1. Mg8Rh4BeB23 in Pm, monoclinic, (21-3) surface: r²SCAN surface energy σ 1.9 J m-2